We ran DFT (PBE) on FeScSbO6 [P312, No. 149] and found that its total magnetic moment per atom is 0.2 Bohr magnetons per atom.